Calculated properties

C5H10CdN4O4S2 [P2_12_12_1], at 4 GPa
functional: r²SCAN+D3(BJ)
remark: doubtful
hole eff. mass (directional harmonic avg.): 3.611 mₑ

ordered PbHf0.25Zr0.75S3 [Pm]
functional: r²SCAN
hole eff. mass (directional harmonic avg.): 0.791 mₑ

SnSSe [I2_12_12_1]
functional: optB88-vdW
remark: doubtful: it relaxed to a cell whose proportions differ from the given one's by over 8%
hole eff. mass (directional harmonic avg.): 0.475 mₑ

Y4N2STeSe [P-1], P-1 order with 80% unlike pairs
functional: r²SCAN
remark: doubtful
hole eff. mass (directional harmonic avg.): 0.930 mₑ

silver aluminum oxide (AgAlO2) [P6_3/mmc], +4.5% shear strain between [0001] and [11-20]
functional: r²SCAN
remark: doubtful: two programs disagree under PBEsol
hole eff. mass (directional harmonic avg.): 6.545 mₑ

ZrSnS2Se2 [Cm]
functional: r²SCAN
remark: doubtful: the gap is so narrow that the bands may be inverted
hole eff. mass (directional harmonic avg.): 0.575 mₑ

Zr2PdS6 [P-1], on the lattice of Ti2PdS6
functional: HSE06+D3
remark: doubtful
hole eff. mass (directional harmonic avg.): 0.835 mₑ

delafossite LaCuO2, +0.8% biaxial strain in the (10-10) plane
functional: HSE06
remark: doubtful
hole eff. mass (directional harmonic avg.): 2.767 mₑ

ordered NaRbTe0.5Se0.5 [Imma]
functional: r²SCAN
remark: doubtful
hole eff. mass (directional harmonic avg.): 2.179 mₑ

C10H20MgO12 [P-1], at 1 GPa
functional: LDA
hole eff. mass (directional harmonic avg.): 4.279 mₑ

δ-VPO5
functional: WC
remark: doubtful
hole eff. mass (directional harmonic avg.): 6.022 mₑ

C26H34N4 [P-1], at 3 GPa
functional: GAM
remark: doubtful
hole eff. mass (directional harmonic avg.): 1.542 mₑ